- CoGa5U [P4/mmm, no. 123]: DFT-r2SCAN mean Bader basin volume (U) 20.3 Å³, mean Bader basin volume (Co) 13.9 Å³, mean Bader basin volume (Ga) 17.2 Å³
- CrNa4S8Y3 [R-3m, no. 166]: DFT-HSE06 calculated band gap 2.28 eV
- Al7Cu2Y3 [R-3m, no. 166]: DFT-r2SCAN states at the Fermi level per eV per atom of its element (Y 4d) 0.85, states at the Fermi level per eV per atom of its element (Cu 3d) 0.067, states at the Fermi level per eV per atom of its element (Al 3p) 0.23
- Bi4PtRh3Sr2 [P-4m2, no. 115]: r2SCAN+rVV10 electrons per atom (filled shells, Rh 4d) 8.6, band centre from the Fermi level (filled shells, Rh 4d) -2.14 eV, electrons per atom (filled shells, Pt 5d) 9.2, band centre from the Fermi level (filled shells, Pt 5d) -3.27 eV, electrons per atom (filled shells, Bi 6s) 1.7, band centre from the Fermi level (filled shells, Bi 6s) -11.51 eV
- Co3O6Tl [C2/m, no. 12]: r2SCAN+U bulk over shear modulus 2.03, longitudinal sound speed 5.69 km/s, transverse sound speed 3.10 km/s, mean sound speed 3.46 km/s, Debye temperature 462 K, minimum lattice thermal conductivity 1.3 W/(m K)
- Rb3Ca2PaTe6 [C2/m]: r2SCAN+rVV10 mean Bader basin volume (Rb) 30.0 Å³, mean Bader basin volume (Ca) 15.1 Å³, mean Bader basin volume (Pa) 22.3 Å³, mean Bader basin volume (Te) 51.8 Å³
- AsAuTe2Y4 [P2/m, no. 10]: r2SCAN+rVV10 volume 27.1 Å³ per atom
- FeIr2Si [P4/mmm, no. 123]: DFT-r2SCAN sizes of spin moments (with spin-orbit coupling, Ir) 0.17 μB, sizes of spin moments (with spin-orbit coupling, Fe) 3.32 μB